α-germanium(II) telluride (11-20) surface, 8.3 Å film | RPBE | conduction band minimum below the vacuum level: 3.68 eV [experimental value: GeTe (R3m): electron affinity = 4.2 eV (2e+20 carriers per cm³, from Al-Al2O3-GeTe junction, tunnelling)]
C16 Zr2Ni [I4/mcm], (101) surface, 6.1 Å film | PBE | mean NN distance: 2.620 Å | film thickness (nucleus to nucleus): 4.557 Å | min. internuclear distance: 2.563 Å
rhombohedral TaSTe [R3m], two-dimensional crystal, 2 layers | LDA (VWN) | density of states within about 0.2 eV of the Fermi energy: 0.760 states/eV per atom
rhombohedral Zr₃Si₃N₈ [R3], neutral Zr-site vacancy (V_{Zr}), 28-atom cell, from the pure elements | r²SCAN (remark: doubtful: it includes the strain energy of another functional's geometry) | defect formation enthalpy ΔHf: 11.12 eV
orthorhombic WMoO₄ (010) surface [Cmmm], 3.5 Å film | PBE | E_vac − EF: 5.53 eV
4Ha-niobium(IV) selenide | PBEsol (remark: doubtful) | density of states within about 0.4 eV of the Fermi energy: 0.693 states/eV per atom
rhombohedral AlInN₂ (11-20) surface [R-3m], 4.6 Å film | LDA | E_vac − EF: 4.78 eV
monoclinic Ta₂WCN₂ [Pm] | PBEsol | V/N: 10.6 A^3/atom
sinoite (disilicon dinitride oxide), (010) face, 11.0 Å film | r²SCAN | surface energy: 2.27 J/m²
monoclinic Na₅InSe₂S₂ [P2₁] | vdW-DF-cx | V/N: 25.2 A^3/atom
monoclinic In₆P₂As₃Sb [Cm] | r²SCAN | V/N: 28.6 A^3/atom
hexagonal niobium(IV) carbide (NbC) [P6₃/mmc], (11-20) face, 6.2 Å film | r²SCAN | E_vac − EF: 3.84 eV [experimental value: NbC (Fm-3m): work function = 4.02 eV (298 K)]
orthorhombic Sr₃Sn₂O₇ [Cmcm], Sn-site Sb (Sb_{Sn}), 1 in 4 | LDA | calculated largest Eg near the Fermi energy: 1.640 eV | calculated HOMO-LUMO gap: 0.000 eV
monoclinic BaNCSCl [P2₁/m] | PBE0@PBE | calculated bandgap energy: 5.93 eV
monoclinic BaLa₂Cl₈ (100) surface [C2/m], 8.4 Å film | PBEsol | mean NN distance: 2.837 Å | film thickness (nucleus to nucleus): 7.615 Å | min. internuclear distance: 2.767 Å
monoclinic PTeAsSe₂ [Cm] | LDA (remark: doubtful: the gap is so narrow that the bands may be crossed or inverted) | calculated bandgap energy: 0.12 eV
rock salt yttrium monobismuthide (001) surface [Fm-3m], 9.5 Å film | r²SCAN+rVV10 (remark: doubtful: it includes the strain energy of another functional's geometry) | surface energy: 0.68 J/m²
NiCu [Pm-3m], Ge substituting for Cu, 25% Ge | PBEsol | cell parameter a: 2.805 Å | average distance from the dopant site to its 8 nearest neighbors: 2.429 Å | per-atom volume change ΔV/V0: 2.146 %
Ta2Si [I4/mcm], (101) surface, 5.9 Å film | r²SCAN (remark: doubtful: it includes the strain energy of another functional's geometry) | surface energy: 2.76 J/m²
cubic Hg₄Te₃Se [P-43m] | PBE | highest phonon frequency at q = 0 for the cell used in the calculation: 135.9 cm^-1 | energy relative to the composition-weighted average of HgSe and HgTe in their F-43m forms: 8.116 meV per atom
trigonal tantalum disilicide (TaSi₂) [P3₂12], Si-site Ge (Ge_{Si}), 1 in 18 | PBEsol | density of states within about 0.4 eV of the Fermi energy: 0.310 states/eV per atom
trigonal Zn₃S₂Se [P3m1], Se-site Bi (Bi_{Se}) (site 1 of 2), 1 in 8 | PBE (remark: doubtful: the moment doesn't fit the electron count, so bands are partly filled on this k-mesh) | calculated HOMO-LUMO gap: 0.000 eV
monoclinic ZrTiGe₂Si₂ (100) surface [C2], 8.7 Å film | PBEsol | surface energy: 1.65 J/m²
trigonal TiCoGe [P31m] | LDA (remark: doubtful: it includes the strain energy of another functional's geometry) | heat of formation: -0.69 eV per atom
chalcopyrite lithium indium ditelluride (110) surface, 6.9 Å film | PET-OMat-S (machine-learned potential) | surface energy: 0.29 J/m²
Cs5RbO2Br2 [I4/mmm] | PBE (remark: doubtful: the gap is so narrow that the bands may be inverted) | directionally averaged hole effective mass (harmonic mean): 0.896 m0
Cs4PdPtC4 [P-3m1], Ba substituting for Cs (15-fold site), 8.33% Ba | PBE | cell parameter a: 5.696 Å | c-axis length: 10.54 Å | average distance from the dopant site to its 15 nearest neighbors: 3.737 Å | per-atom volume change ΔV/V0: -2.091 %
Ga2Al2SnO8 [C2/m] | PBE | calculated largest Eg near the Fermi energy: 2.498 eV | calculated HOMO-LUMO gap: 2.498 eV
BiSbSeTe2, sheet | PBEsol (remark: doubtful) | conduction band minimum below the vacuum level: 4.75 eV
trigonal In₂Ga₂Se₃Te [P3m1], neutral Se-site vacancy (V_{Se}) (site 1 of 3), 32-atom cell, from the pure elements | PBE+D3(BJ) | defect formation enthalpy ΔHf: 2.29 eV
rhombohedral Ge₄SnSiN₈ [R3m], neutral Si-on-Ge antisite defect (Si_{Ge}) (6-fold site), 28-atom cell | AM05 | calculated largest Eg near the Fermi energy: 1.388 eV | calculated HOMO-LUMO gap: 1.388 eV
triclinic Tl₂BiSbTe₄ [P-1], Tl-site Zn (Zn_{Tl}), 1 in 8 | PET-OMAD-S (machine-learned potential) | energy of substitution: 0.79 eV